We ran SevenNet-l3i5 (machine-learned potential) on a neutral Y vacancy defect (VY) (site 1 of 2) in ZrHfY2N4 (P2/m, #10) (64-atom cell, from the pure elements) and found that its formation energy is 2.56 eV. When the (10-10) surface of UPtAl (P-62m) (17.8 Å film) is calculated with DFT (LDA), the work function is 3.35 eV. When a neutral Ga-on-Pd antisite in MgRhPdGa (F-43m) (32-atom cell) is calculated with optB88-vdW, the density of states within about 0.4 eV of the Fermi level is 0.428 states/eV per atom. When Al2NiPd3Zr2 (P3m1, #156) is calculated with DFT-HSE06, the calculated band gap is 0.00 eV. When Cd incorporated on the Ag sublattice (CdAg) in AgRuLa2C (P4/mmm, #123) (1 in 6) is calculated with DFT-r2SCAN, the density of states within about 0.4 eV of the Fermi level is 0.493 states/eV per atom. When Hg2BeTe3(100) surface (Cmc2_1, #36) (19.6 Å film) is calculated with DFT-HSE06, the surface energy is 0.11 J/m². We ran HSEsol on In4LaSr3 (P4/mmm, #123) and found that its density of states within about 0.4 eV of the Fermi level is 0.445 states/eV per atom. When Cd incorporated on the Ir sublattice (CdIr) in IrBa2O4 (I4/mmm, #139) (1 in 5) is calculated with DFT-HSE06, the substitution energy is -0.46 eV. We ran DFT (LDA) on Ta2Ba3LiO9 (P-3m1, #164) and found that its density of states within about 0.4 eV of the Fermi level is 0.618 states/eV per atom. When CoNbTi2(110) surface (P4/mmm, #123) (4.2 Å film) is calculated with DFT-PBEsol, the surface energy is 2.10 J/m². We ran DFT-r2SCAN on Si incorporated on the In sublattice (SiIn) in InLa3O (R-3m, #166) (1 in 7) and found that its density of states within about 0.4 eV of the Fermi level is 0.711 states/eV per atom. When Cl substituting for Te in Hf6FeTe2 (P31m) (1 in 6) is calculated with DFT-HSE06, the density of states within about 0.4 eV of the Fermi level is 0.470 states/eV per atom. When Al5Ru4Ge (Cmmm, #65) is calculated with DFT (LDA) (remark: doubtful: it includes the strain energy of another functional's geometry), the formation energy is -0.61 eV per atom. We ran AM05 on MnLiCs2H6 (P-3, #147) and found that its largest spin moment on one atom is 2.039 μB. We ran PBEsol+SOC on Ni2W(10-10) surface (P6/mmm, #191) (7.0 Å film) and found that its density of states within about 0.2 eV of the Fermi level is 1.035 states/eV per atom. When Ir substituting for Ta in Ta2PdS6 (C2/m) (1 in 6) is calculated with HSE06+D3(BJ) (remark: doubtful: the average over energy may be far from the value at the Fermi level itself, and can even change the other way), the density of states within about 0.4 eV of the Fermi level is 0.036 states/eV per atom. When Tl incorporated on the In sublattice (TlIn) in InPdPtSc (F-43m, #216) (1 in 8) is calculated with DFT-HSE06, the density of states within about 0.4 eV of the Fermi level is 0.382 states/eV per atom. When Sn2SiSe4 (Cm, #8) is calculated with DFT-HSE06, the volume is 31.5 Å³ per atom. We ran DFT-HSE06 on Y3Ca3P3Te2S (Cm, #8) and found that its mean distance from Te to its 6 nearest neighbours is 3.111 Å and its mean distance from S to its 6 nearest neighbours is 2.995 Å. When Zr2Ge(101) surface (I4/mcm, #140) (10.4 Å film) is calculated with DFT-HSE06, the density of states within about 0.2 eV of the Fermi level is 0.422 states/eV per atom. When a neutral Zn-on-Ir antisite (ZnIr) in SnZnPdIr (I-4m2, #119) (32-atom cell) is calculated with DFT-PBEsol, the density of states within about 0.4 eV of the Fermi level is 0.419 states/eV per atom. We ran OFR2 on HfTiCrN3 (P3m1, #156) (remark: not the ground state; doubtful: it includes the strain energy of another functional's geometry) and found that its formation energy is -1.54 eV per atom. When a neutral Se vacancy in Rb2CoSe2 (Ibam) (30-atom cell, from the pure elements) is calculated with SevenNet-l3i5 (machine-learned potential) (remark: not the ground state), the formation energy is 1.74 eV. We ran DSH on Na substituting for Nb in fergusonite YNbO4 (C2/c) (1 in 4) and found that its calculated widest gap near the Fermi level is 4.467 eV, its calculated gap between filled and empty levels is 4.467 eV, its net spin moment of the cell is 4 μB and its largest spin moment on one atom is 0.757 μB. Experiment gives undoped YNbO4 (C2/c) an optical gap of 4.4 eV (luminescence excitation spectrum).